Simulation summary

We ran RPBE at r2SCAN's lattice on N on C's site next to a vacancy of C in 3C-SiC (space group F-43m) (3C polytype, charge 0, Cs symmetry, atom: the defect's N, with 3 Si as neighbours) and found that its highest local vibrational mode (LVM) frequency with only this atom allowed to move is 696 cm⁻¹.